First-principles data

YMn2In (space group R3m, rhombohedral) by PBEsol+DMFT -> max. long-lived d moment (PM state) 1.512 μ_B, largest unscreened (instantaneous) d-shell local moment 2.525 μ_B, effective mass enhancement 2.669